DFT results

loss of one Cl atom from adsorbed TaCl3 to the surface, forming TaCl2* and Cl*, on Al-terminated Al3Ta(110) was studied in RPBE//rev-vdW-DF2 (remark: this method puts whole depositions too far uphill; may be bound too weakly, as this method favours another spin), where its ΔE_rxn (species adsorbed separately) equals -0.15 eV.

Within r²SCAN+rVV10//rev-vdW-DF2, breakdown of SiClCH2CHCH2 already adsorbed on Ni/Si-terminated NiSi(111) into CH2CHCH2* and SiCl* (remark: the same calculation in rev-vdW-DF2 missed its lab check; the surface itself rearranges) is found to have an Ea from the adsorbed reactant of 1.09 eV.

Within CCSD(T)//ωB97X-D3(BJ), the gas-phase dissociation CHClBr → CClBr + H (remark: not checked against measurements) is found to have a ΔE_diss(0 K) of 3.63 eV.

the reactant complex of the gas-phase reaction HfCpCl3 + Si(OOH)(OSiH3)3 → Hf(OOSi(OSiH3)3)Cl3 + CpH (singlet; second reactant: a molecular model of a hydroperoxide; surface modeled: silica) was studied in r²SCAN-D4//ωB97X-D3(BJ) (remark: not checked against measurements), where its enthalpy minus the summed enthalpies of the isolated reactants, all at 298 K equals -48.5 kJ mol⁻¹.

Within DFT-r2SCAN, the (411) twin boundary in rutile SnO2 (remark: not checked against measurements; a lower structure may exist; the cut leaves faces that lie above the crystal's plain ones) is found to have an ideal work of separation of 1.88 J m⁻².

Within harmonic transition-state theory on rev-vdW-DF2, the reaction Nb(N(CH3)2)2* → Nb(N(CH3)2)* + N(CH3)2* on Si-terminated NbSi2(10-12) (remark: this method missed its lab check on barriers) is found to have a log₁₀ of the forward rate constant kf (s⁻¹) at 200 °C of 8.5, a log₁₀ of the forward rate constant kf (s⁻¹) at 300 °C of 9.5, a log₁₀ of the forward rate constant kf (s⁻¹) at 400 °C of 10.2 and a 300 °C reverse rate constant per site at unit coverages, log10(k/s⁻¹) of 6.7.

An O atom (bonded to 2 Al at 1.72 to 1.74 Å with an angle of 123°; 4.3 Å into the amorphous Al2O3 from the electrode's outer plane) in a stack of amorphous Al2O3 between TaN(001) electrodes with 4.8 more O per nm² was studied in r²SCAN ΔSCF (remark: atoms' shifts narrowly missed their lab check; one small model of the interface; the stack has a lower, rebuilt form; the shift's zero is unsure by a few tenths of an eV), where its O 1s core-electron binding energy shift (ΔCEBE), zeroed at the mean for amorphous Al2O3 lying 3 to 5.5 Å from the metal equals -1.25 eV.

Within r²SCAN+rVV10 with HSE06 band edges, a P interstitial (P(i)) in alpha-As2Se3 (remark: a lower state may be missing; a charge may not be stable; a further charge may be stable) is found to have a lowest charge state that is stable of -3 e.

the reaction WBr5* + SiCl3* → WBr4* + SiBrCl3* on the Si-terminated tetragonal WSi2(112) surface was studied in harmonic transition-state theory on optB88-vdW//rev-vdW-DF2 (remark: the same calculation in rev-vdW-DF2 missed its lab check on barriers; the surface itself rearranges; further bonds break past the saddle), where its 300 °C reverse rate constant per site at unit coverages, log10(k/s⁻¹) equals 7.2.

Within r²SCAN ΔSCF, Al on Ga's site next to interstitial O in InGaZnO4 (P2/m) (Ga and Zn ordered in rows, charge 0, on the O site with 1 Ga at 1.94 Å and 3 In at 2.21 to 2.23 Å, atom: O with 1 Al at 1.84 Å, 2 Zn at 1.97 Å, 1 Ga at 2.01 Å and 1 O at 2.37 Å, 1.8 Å from the defect) (remark: such values missed their lab check) is found to have an O 1s core-level shift relative to the same site in the perfect crystal of -0.02 eV, an O 1s BE shift referenced to the mean over O sites in the pristine host of 0.05 eV, an initial-state O 1s binding-energy shift with respect to the corresponding site in the pristine crystal of -0.25 eV and a screening contribution to the O 1s binding-energy shift with respect to the corresponding site in the pristine crystal of 0.23 eV.

Within B3LYP-D4/C-PCM, the third transition state in the aqueous cleavage of the Si-Si bond of SiH2(OH)-Si(GeH3)3 (a cluster model of SiGe) by OH⁻ (3 further explicit waters, etchant at 1 mol/L, associative path; at this point: H transfer) is found to have an interatomic distance r(Si-Si) for the bond to the departing group of 4.043 Å and an unsigned wavenumber of the imaginary mode of 1535 cm⁻¹.

Within CCSD(T)//ωB97X-D3(BJ), the gas-phase dissociative ionization e⁻ + SiFCl2 → SiCl2⁺ + F + 2 e⁻ (remark: not checked against measurements) is found to have a thermochemical reaction threshold ΔE(0 K) of 14.25 eV.

Within RPBE//rev-vdW-DF2, CN dissociation (CN* → C* + N*) on Rh(111) with atomic carbon preadsorbed at 4.0 nm⁻² (1.01 nm² cell) (remark: the layer rearranges into a higher form than its reference, and a lower one may exist) is found to have an Ea from the adsorbed reactant of 1.88 eV.

A Ga atom (bonded to 4 O; 2.55 Å from the defect) at interstitial H (charge -1; as H on metal; nearest metals Ga at 1.6 Å, Ga at 2.5 Å, Ga at 2.5 Å, In at 2.9 Å and Ga at 3.2 Å) in non-crystalline In-Ga oxide of metal composition In:Ga = 1:1 was studied in LAK on r²SCAN geometries (remark: such values missed their lab check; a learned potential made the glass; usually not the lowest form at this charge), where its C_Q (e²qQ/h) of ⁷¹Ga equals 17.7 MHz.

Sn substituting for Si at the (011) twin boundary in C54 TiSi2 (one solute atom per 1.13 nm², with a the shortest axis and c the longest) was studied in RPBE (remark: not checked against measurements), where its lowest segregation energy, referenced to a substitutional site in bulk TiSi2 (negative values favour segregation) equals -0.11 eV.

Within rev-vdW-DF2, an ordered monolayer of the amine C6H7N (R-NH2 → RNH2*, R = phenyl) on bare Co(0001) substrate (3.17 molecules per nm², 1 per cell) (remark: this kind of calculation missed its lab check; such changes were mostly too negative) is found to have a change in work function after coating (Δφ) of -1.96 eV.

Within r²SCAN+rVV10 on rev-vdW-DF2 geometries, an ordered monolayer of the alkene C14H25F3 (Si-H* + R-CH=CH2 → Si-CH2CH2R*, R = 12,12,12-trifluorododecyl) on (111)-oriented silicon passivated with one hydrogen atom on each topmost atom (3.13 molecules per nm², 2 per cell) (remark: not checked against measurements) is found to have a per-molecule reaction energy ΔEr (from the uncoated surface and gaseous reactant, ΔEr < 0 favorable) of -2.39 eV.

Within r²SCAN+rVV10, the reaction MoF6 → MoF5* + F* at a full inhibitor layer of ethanol (bound by EtOH + OH* → C2H5O* + H2O; 5.4 per nm²), less one molecule per cell, on a-Al2O3 slab with 7.2 surface OH per nm² (1.11 nm² cell) (remark: not checked against measurements; one patch of a glass that a learned potential made; other bonds change too; the slab has a lower form) is found to have a ΔE, separated reactants → adsorbed products of -1.03 eV.

Within scalar-relativistic r²SCAN, the isolated neutral Be–Cs diatomic system (lowest electronic state found, spin-unrestricted) is found to have a ⟨S²⟩ at 0.9 Å of 3.76, a ⟨S²⟩ at 1 Å of 3.76, a ⟨S²⟩ at 1.1 Å of 3.76, a ⟨S²⟩ at 1.2 Å of 3.76, a ⟨S²⟩ at 1.3 Å of 3.76 and a ⟨S²⟩ at 1.4 Å of 3.76.

Within a mean-field microkinetic model on RPBE//rev-vdW-DF2 (worse than guessing on published processes), thermal ABC-type ALD of Mo3Si (A = MoF5, B = SiH4, C = H2) on Si-terminated Mo3Si(110) (doses: 10 Pa for 2 s then 100 Pa for 10 s then 100 Pa for 10 s, with 5 s purges) (remark: this model missed its lab check; growth from the precursor alone may be false; some by-products' volatility is assumed; saturation is unsure, as dense layers rebuild the surface; self-limited growth, off the film's composition; the amount may depend on the film's assumed reach) is found to have a net GPC (Mo, 200 °C) of 3.5 atoms/nm², a net GPC (Si, 200 °C) of 7.0 atoms/nm², a net GPC (Mo, 300 °C) of 8.2 atoms/nm², a net GPC (Si, 300 °C) of 16 atoms/nm², a net GPC (Mo, 400 °C) of 8.3 atoms/nm² and a net GPC (Si, 400 °C) of 17 atoms/nm².

the gas-phase reaction BEt3 + NH3 → BEt2(NH2) + C2H6 was studied in ωB97M(2)//PBE0-D3(BJ) (remark: not checked against measurements), where its reaction enthalpy change, ΔH_rxn (298 K) equals -128.8 kJ mol⁻¹.

a vacancy of O at the 180° domain wall on (010) in polar orthorhombic (Pca21) Hf0.5Zr0.5O2 (with the tetragonal pattern kept and the polar layers in register, cations ordered in planes that alternate along c, charge 0, defect at (0.25, 0.25, 0.25) of the non-polar parent's cell, 4-fold O site, one defect per 53 Å² of wall) was studied in r²SCAN on r²SCAN+rVV10 geometries (remark: not checked against measurements), where its defect–domain-wall binding energy (positive = attractive) equals -0.002 eV and its abs(ΔE) between the two domains equals 0.025 eV.

Within RPBE ΔSCF on r²SCAN+rVV10 geometries, an O atom (in CO; bonded to C; one of 2 alike) of reacted W(CO)6 (split into C4O4W (on Ir) and 2 × CO (on Ir)) on adsorbate-free Ir(111) (coverage 0.98 per nm²) (remark: its lab check passed, but had no case like this; other products may be lower) is found to have an O 1s core-level binding energy (CLBE, Fermi-level reference, aligned to one measured peak) of 532.02 eV.

Within CCSD(T)//ωB97X-D3(BJ), the gas-phase dissociative electron attachment e⁻ + CF2=CFCH=CH2 → CF2CFCHCH⁻ + H (parent molecule: 1,1,2-trifluoro-1,3-butadiene) (remark: not checked against measurements) is found to have a thermochemical reaction threshold ΔE(0 K) of 3.36 eV.

Within r²SCAN+rVV10, TaF5/α-cristobalite SiO2(101), single-silanol density 4.9 nm⁻² (coverage 0.61 per nm², intact) is found to have a total Bader charge summed over the adsorbate atoms, net of nuclear charge of -0.08 e and a change in vacuum level on adsorption of 0.29 eV.

Within PBE0-D3(BJ)//ωB97X-D3(BJ), the gas-phase dissociative ionization e⁻ + SnF4(NMe3) → SnF4 + NMe3⁺ + 2 e⁻ (remark: not checked against measurements) is found to have a thermochemical reaction threshold ΔE(0 K) of 8.98 eV.

Zr at the Cu(111)/α-quartz SiO2(0001) coincidence interface with O-terminated SiO2 (substituting on the most open Cu site, one solute atom per 0.66 nm², matched at 4:1 surface cells, rotated by 0°, SiO2 strained by 2.8% and 2.8%) was studied in DFT-r2SCAN (remark: not checked against measurements; an idealized interface, with no sites tried inside the SiO2; the solute relaxes over 1 Å off that site), where its segregation energy relative to a substitutional site in bulk Cu (negative = favorable segregation) equals -4.36 eV.

the gas-phase dissociative electron attachment e⁻ + LaCl2(OMe) → LaCl(OMe)⁻ + Cl was studied in r²SCAN-D4//ωB97X-D3(BJ) (remark: not checked against measurements), where its thermochemical reaction threshold ΔE(0 K) equals 4.58 eV.

Bis(ethylbenzene)molybdenum adsorbed on a full inhibitor layer of bis(dimethylamino)dimethylsilane (bound by SiMe2(NMe2)2 → SiC4H12N* + C2H6N*; 1.1 per nm²) on clean TiN (100) facet (1.78 nm² cell) was studied in optB88-vdW//r²SCAN+rVV10 (remark: not checked against measurements; a structure isn't fully relaxed), where its molecular E_ads, negative for exothermic adsorption equals -1.01 eV.

a slab model of the antipolar orthorhombic Pbca ZrO2 (010) surface (free-standing, 6 cation layers) (indexed on a 10.1 × 5.3 × 5.1 Å cell, with 5 H2O taken up on each face per 51 Å² cell) was studied in r²SCAN+rVV10 (remark: not checked against measurements), where its ECoN in cation layer 1 from the surface (mean of both sides) equals 6.8, its ECoN in cation layer 2 from the surface (mean of both sides) equals 6.8 and its ECoN in cation layer 3 from the surface (mean of both sides) equals 6.8.

The [01-1] step (for a miscut toward (111)) on the (211) surface of Mo (No. 229) (unreconstructed, one layer high, from the vicinal (855) surface with terraces 11.7 Å wide) was studied in LDA on rescaled PBEsol geometries (remark: rough, as it depends on the slab's thickness; such dipoles came out smaller than the few measured ones), where its step dipole per period along the edge (positive values lower the work function) equals 0.103 D.

an interstitial Sb in organosilicate glass (SiCOH) with a methyl-to-Si ratio of 1 (mean over cells' lowest sites) was studied in r²SCAN+rVV10 on r²SCAN geometries (remark: not checked against measurements; the glass is a bond-switching model), where its (+2/+1) thermodynamic transition level above the valence band edge equals 0.15 eV, its (+1/0) thermodynamic transition level above the valence band edge equals 2.10 eV and its (0/-1) thermodynamic transition level above the valence band edge equals 4.38 eV.